First-principles data

pristine Ru(0001) slab, loss peak (mostly the C-H stretch of CH3 bonded to N; the 3rd highest in wavenumber of 3 such) in the infrared difference spectrum (after less before, reacting groups only, field normal to the surface, 20 cm-1 line width) of the step NMe2* → NMe* + CH3* (earlier: NMe2 is adsorbed alone), in-plane cell area of 1.0 nm² by r²SCAN+rVV10 (remark: such values missed their lab check in r2SCAN+rVV10; the product may have lower forms) -> ω_harm 2775 1/cm
polar o-HfO2 co-doped with cation-site Al (3.12%) and anion-site H (1.56%), cell and ions relaxed to zero stress, single Hf31AlO63H SQS cell, single-domain state, 1 along the long axis, 3 along P measured from the fluorite phase by r²SCAN+rVV10 -> clamped-ion piezoelectric stress constant e33 0.60 C m⁻², ion-relaxation contribution to e33 -2.14 C m⁻², C33 at fixed internal atomic coordinates 451 GPa
amine-functionalized monoclinic HfO2(001) (3.8 bridging NH2 per nm², 3.8 bridging OH per nm²), band of the O-H stretch of hydrogen-bonded OH bonded to two Hf (3 modes per cell) at the reacting site before the step N-H* + HfCl4 → N-HfCl3* + HCl, in-plane cell area of 1.1 nm² by rev-vdW-DF2 -> ⟨d⟩ of the stretching bonds 1.011 Å
amorphous InGaZnO4, Ga atom (bonded to 4 O; 3.91 Å from the defect) at an O vacancy holding one H (charge -1; as H on metal; the missing O was bonded to 2 In and 2 Zn; nearest metals Zn at 1.8 Å, Zn at 2.0 Å, In at 2.1 Å, In at 2.6 Å and Zn at 3.8 Å) by HSE06 on r²SCAN geometries (remark: such values missed their lab check; a learned potential made the glass; it may ionize in a larger cell; metals trap two of the electrons, and in HSE06 such forms are almost never as stable as charge +1) -> NQCC C_Q for Ga-71 -12.5 MHz
amorphous oxide with a metal composition of In:Ga:Zn = 1:1:2, O atom (bonded to 2 In and 1 Zn; 2.76 Å from the defect) at interstitial H (charge -1; as a hydroxyl; nearest metals Zn at 2.5 Å, Zn at 2.5 Å, Zn at 2.7 Å, Ga at 2.8 Å and In at 3.1 Å) by r2SCAN (remark: not checked against measurements; a learned potential made the glass; it may ionize in a larger cell; metals trap two of the electrons, and in HSE06 such forms are almost never as stable as charge +1; includes a lasting rearrangement of the glass; without the cell's charged background, about 0.2 eV higher per unit of positive charge; with the core hole its sign may differ) -> initial-state chemical shift of the O 1s binding energy from its mean in the defect-free film -0.45 eV, O 1s binding energy shift in the initial-state approximation, relative to the same atom without the defect -0.18 eV
Si(110) covered with hydrogen except at the reacting site, band of the Si-Si stretch of SiH3 bonded to Si (mixed with the Ge-Si stretch of SiH2 bonded to Ge and Si; one mode per cell) at the reacting site after the step Si2H6(g) → Si2H5* + H* (at two bonded surface atoms (bare Si and bare Ge)), in-plane cell area of 1.3 nm² by PBEsol (remark: not checked against measurements; the product may have lower forms; rough, from few k-points) -> sum of the two in-plane components of the infrared intensity per cell 3.8 km/mol
reaction of Hf(OH)3-NH2 (a model cluster for the oxidized hafnium nitride surface) with H2O2 in water that breaks the Hf–N bond without O–O cleavage, explicit solvation by 3 further H2O, 1 mol dm⁻³ etchant, mechanism in which the metal first coordinates the new ligand by LC-ωPBE-D3(BJ)/SMD//B3LYP-D4 (remark: this method missed its lab check; includes the metal's uptake of water; the metal may hold too few waters) -> Gibbs free energy of the third intermediate (bond intact, new non-water ligand on the metal) relative to the separated reactants at 25 °C -127.3 kJ/mol, ΔG‡ of TS4 (Hf–N bond scission) measured from the separated reactants at 25 °C -73.8 kJ/mol, Gibbs free energy of the product complex relative to the separated reactants at 25 °C -110.4 kJ/mol
penetration of atomic nitrogen into the silicon-terminated (021) surface of ZrSi2, c < a < b, 4.9 N nm⁻² adsorbed layer with 3 atoms per cell, most weakly bound atom from its lowest-energy site on the surface to its lowest-energy site at depth 0 to 2.58 Å, other atoms of the layer left on the surface by rev-vdW-DF2 (remark: not checked against measurements; the highest saddle may be that of a move along the surface) -> zero-point energy correction to the barrier -0.03 eV